Simulation summary

At the HSE06 on r2SCAN geometries level, an O atom (bonded to 1 In and 3 Zn; 2.66 Å from the defect) at an O vacancy holding two H (charge 0; as two H on metals; the missing O was bonded to 2 In and 1 Ga; nearest metals Ga at 1.8 Å, In at 2.3 Å, Zn at 2.8 Å, In at 2.9 Å and Zn at 3.5 Å) in amorphous InGaZnO4 quenched at 270 K/ps (remark: such values missed their lab check; a learned potential made the glass; includes a lasting rearrangement of the glass) shows an electric quadrupole coupling constant C_Q of the O-17 nucleus of 2.24 MHz.

According to r2SCAN+rVV10 on rescaled r2SCAN geometries, the V_Mo–Cl complex in Mo3Al (Pm-3n) (remark: not checked against measurements) has a log₁₀(N_vac/N_host) for a trapped Cl fraction of 0.5 at T = 100 °C of -82.9, a log₁₀(N_vac/N_host) for a trapped Cl fraction of 0.5 at T = 400 °C of -46.5 and a log₁₀(N_vac/N_host) for a trapped Cl fraction of 0.5 at T = 800 °C of -29.7.

At the LAK on r2SCAN geometries level, an O atom (bonded to 1 In, 1 Ga and 2 Zn; to 1 In, 1 Ga and 1 Zn without the defect; 3.28 Å from the defect) at an O vacancy holding one H (charge -1; as H on metal; the missing O was bonded to 3 In and 1 Ga; nearest metals Ga at 1.6 Å, In at 2.2 Å, In at 2.4 Å, In at 2.5 Å and Ga at 3.4 Å) in amorphous phase of In-Ga-Zn-O with 2:1:2 cation stoichiometry (remark: such values missed their lab check; a learned potential made the glass; the structure isn't a minimum in HSE06; it may ionize in a larger cell; metals trap two of the electrons, and in HSE06 such forms are almost never as stable as charge +1) shows an electric quadrupole coupling constant C_Q of the O-17 nucleus of 3.20 MHz.

According to ωB97X-D3(BJ), the transition structure for formation of RhH(CH2CHCH2)2 and SiHCl2CH2CHCH2 via gas-phase ligand exchange of Rh(CH2CHCH2)3 with SiH2Cl2 (on the singlet potential energy surface) has a bond-forming Si···C distance of 2.12 angstrom and a Mayer bond order between the bond-forming Si and C atoms of 0.64.

According to PBEsol ΔSCF on r2SCAN+rVV10 geometries, a Si atom (in H7HfIN3Si; bonded to 2 H, N and I) of the adsorbed product of the step Hf-N-H* + SiH2I2 → Hf-N-SiH2I* + HI (earlier: HfCl4 binds at N-H and loses Cl as HCl, then NH3 replaces the grafted group's Cl with NH2, releasing HCl (three times)) on Si3N4(0001) (β phase, NH2: 6.0 nm⁻², NH: 6.0 nm⁻²) (adsorbate coverage of 0.67 per nm²) (remark: not checked against measurements; the product may have lower forms) has a Si 2p3/2 core-electron binding energy shift (ΔCEBE) from Si attached to 2 H and 2 I in an isolated SiH2I2 molecule of -3.06 eV.

At the DFT (r2SCAN) level, hexagonal vanadium disilicide shows an a of 4.5298 angstrom and a c of 6.3261 angstrom. Experimentally, VSi2 (P6222) has a = 4.56, c = 6.36 Å (C40).

According to PBE0-D3(BJ)/SMD//B3LYP-D4, the cleavage of the In–As bond by aqueous HF2⁻ in the In(OH)2(H2O)-AsH2 cluster model of InAs (3 additional explicit water molecules, 1 M etchant, pathway in which the metal first binds the incoming group) (remark: this method missed its lab check; the change with temperature is unreliable; the metal has fewer neighbors than in many solids, so may react far more easily than its film; the metal may hold too few waters; ωB97M-V's barriers on metals are below measured ones) has a log10(k_Eyring/s⁻¹) per bond at 80 °C with 1 mol/L etchant of -1.8.

According to DFT (r2SCAN), an In atom (bonded to 5 O at 2.07 to 2.32 Å) (the higher in coupling of 2 such) in amorphous phase of In-Ga-Zn-O with 2:1:1 cation stoichiometry (no defects, quench #7) (remark: such values missed their lab check, which had only other elements; a learned potential made the glass; the sign means little, as η is near 1) has a ¹¹⁵In C_Q of 88 MHz and an EFG asymmetry parameter η of 0.90.

According to r2SCAN+rVV10, the •Ga≡N3 defect near the interface of SiO2 on polar-face Al0.25Ga0.75N (0.6 Å into the Al0.25Ga0.75N from interface 1, the metal face, (0001), of Al0.25Ga0.75N against SiO2, total charge 0, reaction: Ga• + HF → Ga-F + H) (remark: one path at one site in one model; the released atom ends up bonded, not free; an end point may not be fully relaxed; a doubtful saddle; no saddle lies above both ends; more than one step, with one saddle converged; the path dips below its end; not checked against measurements) has a barrier height for the reverse reaction of 1.07 eV.

At the a collision-limit estimate on ωB97M-V//PBE0-D3(BJ) level, the gas-phase reaction Sn(hfac)2 → Sn(hfac) + hfac (hfac: hexafluoroacetylacetonato) (remark: not checked against measurements) shows a log10 of the upper-bound first-order rate constant (s⁻¹) in the high-pressure limit at 200 °C of -20.7, a log10 of the upper-bound first-order rate constant (s⁻¹) in the high-pressure limit at 300 °C of -13.4 and a log10 of the upper-bound first-order rate constant (s⁻¹) in the high-pressure limit at 400 °C of -8.2.

At the PBE0-D3(BJ)/SMD//B3LYP-D4 with no outer waters level, the aqueous conversion of [MnF2(H2O)4] (octahedral, sextet) to [MnF2(H2O)3] (trigonal bipyramidal, sextet) (balanced with H2O(l)) (remark: not checked against measurements) shows a standard Gibbs free energy change at 25 °C of -5.8 kJ mol⁻¹.

At the LC-ωPBE-D3(BJ)/SMD//B3LYP-D4 level, the aqueous cleavage of the Hf-N bond of Hf(NH2)3-NHHf(NH2)3 (a cluster model of a nitrogen-rich nitride of Hf) by HF (3 further explicit waters, etchant at 1 mol/L, a path on which the metal first binds the new group) (remark: this method missed its lab check; the metal has fewer neighbors than in many solids, so may react far more easily than its film; the metal may hold too few waters; ωB97M-V's barriers on metals are below measured ones; forms with a further bridge, which can be much lower, were left out) shows a ΔG‡ at 25 °C (maximum rise in G from the reactants or any prior on- or off-path minimum) of 53.6 kJ mol⁻¹ and a log10(k_Eyring/s⁻¹) per bond at 25 °C with 1 mol/L etchant of 3.4.

At the rev-vdW-DF2 level, the reaction Co(Me-amd)* + H* → Co* + HMe-amd* on Co/Si-terminated CoSi(100) (HMe-amd: N,N'-dimethylacetamidine, Me-amd: N,N'-dimethylacetamidinate) (remark: this method missed its lab check; the saddle is only one stage's, and another may be higher; DFT didn't follow the whole path) shows an activation energy relative to the separately adsorbed reactants of 1.61 eV.

According to r2SCAN ΔSCF, a Ga atom (neighbours O at 1.82, 1.83, 1.85 and 1.96 Å; nearest metal Zn at 2.89 Å; 2.39 Å from the defect) at interstitial H (charge +1; as a hydroxyl; nearest metals Ga at 2.4 Å, Ga at 2.4 Å, In at 2.9 Å, In at 3.1 Å and Ga at 3.1 Å) in amorphous phase of In-Ga-Zn-O with 2:2:1 cation stoichiometry (remark: not checked against measurements; a learned potential made the glass; without the cell's charged background, about 0.2 eV higher per unit of positive charge) has a Ga 2p chemical shift in binding energy, referenced to the average of all Ga sites in the defect-free film of 0.10 eV.

According to r2SCAN+rVV10 on r2SCAN geometries, interstitially incorporated Cu in amorphous Nb2O5 (EF halfway between the valence and conduction band edges) (remark: not checked against measurements; a learned potential made the glass) has a stable charge state q of 2 e.

At the PBEsol on HSE06 geometries level, a Se-for-O substitution in quartz (silica) (P3221) (+1 charge state, S = 1/2, symmetry close to C1) shows a net unpaired spin on all oxygen atoms combined of 0.26 electrons, a net unpaired spin on all selenium atoms combined of 0.73 electrons and a net unpaired spin on all silicon atoms combined of 0.01 electrons.

According to RPBE//rev-vdW-DF2, the formation of Al(CH3CH(CH2)CH3)* and acac* from Al(CH3CH(CH2)CH3)(acac)* on the Al/Rh-terminated (110) facet of RhAl (acac: acetylacetonate) (remark: this method puts whole depositions too far uphill) has a reaction energy with each species adsorbed separately of 0.55 eV.

According to DFT (PBEsol), B and La co-doped wurtzite AlN (8.33% and 8.33% of cation sites, respectively) (zero pressure, one Al40B4La4N48 SQS) (remark: the same calculation in r2SCAN+rVV10 missed its lab check) has a k_t² of 8.5 %.

At the DFT (r2SCAN) level, an In atom (bonded to 5 O; to 4 O without the defect; 3.20 Å from the defect) at an O vacancy (charge +2; the missing O was bonded to 3 In; nearest metals In at 2.3 Å, In at 2.5 Å, In at 3.0 Å, In at 3.2 Å and In at 3.5 Å) in amorphous phase of In-Ga-Zn-O with 10:1:1 cation stoichiometry (remark: such values missed their lab check, which had only other elements; a learned potential made the glass) shows a ¹¹⁵In C_Q of 244 MHz and an EFG asymmetry parameter η of 0.29.

According to HSE06 on r2SCAN geometries, Cl-doped SnO2 (P42/mnm, 3.12% of O sites substituted, 1.7×10²¹ cm⁻³) (periodic dopants (q = 0, site sym. mm2), undoped r2SCAN cell, w/o SOC) (remark: this method missed its lab check; another form is close in energy, and other methods may prefer it) has a computed bandgap shift upon doping, measured between the host-like band edges of -0.157 eV.

At the scalar-relativistic Hartree-Fock level, the isolated neutral Sn–Ta diatomic system (lowest-energy electronic solution found, vs. two non-interacting atoms) (remark: not checked against measurements) shows a V(r = 0.4 Å) of 8082.6 eV, a V(r = 0.45 Å) of 5566.0 eV, a V(r = 0.5 Å) of 3949.8 eV, a V(r = 0.6 Å) of 2147.3 eV, a V(r = 0.7 Å) of 1232.2 eV and a V(r = 0.8 Å) of 726.3 eV.

According to a mean-field microkinetic model on optB88-vdW//rev-vdW-DF2 (worse than guessing on published processes), a two-step thermal ALD cycle for Ru on Ru(0001) (Ru(cymene)(chd) followed by O3) (doses: 10 Pa for 2 s then 100 Pa for 10 s, with 5 s purges, chd: 1,3-cyclohexadiene, cymene: p-cymene) (remark: this model missed its lab check; the model has no sink for the precursor's carbon, so any that stays limits growth) has a lower limit of the ALD temperature window (scanned from 50 to 400 °C) of 350 °C.

According to DFT (r2SCAN), substitutional Ni in diamond (carbon) (-1 charge state with 3 unpaired e⁻) has a Ni displacement from the ideal lattice site of 0.00 angstrom.

At the DFT (PBEsol) level, Pca2₁ HfO2 with 12.5% Gd on cation sites, compensated by vacancies on 3.12% of O sites ((001) thin film under -2% biaxial strain, one quasirandom Hf28Gd4O62 supercell) (remark: not checked against measurements) shows an average clamped static dielectric constant of 22.2, a through-thickness static dielectric constant at fixed strain of 24.6, an orientationally averaged ε∞ of 5.03, an εa at fixed strain (static, long axis) of 19.6, an εb at fixed strain (static) of 22.3 and an ε33^S (static, polar axis c) of 24.6.